When GeSi3O8 (P321) (P321 order with 50% unlike pairs) is calculated with r2SCAN meta-GGA, the formation enthalpy is -2.7 eV atom⁻¹.
When Ni₁₂Tb₂As₇ (P-6) is calculated with DFT (PBE), the formation enthalpy is -0.5 eV atom⁻¹.